Computed values

Task: estimate the LDA result for Hf2Ag5 (I4/mmm, tetragonal).
Answer: ΔEf -0.05 eV atom⁻¹

Q: What does HSE06 give for FrKNaSb (P-3m1, trigonal)?
A: The ΔEf is -0.46 eV atom⁻¹.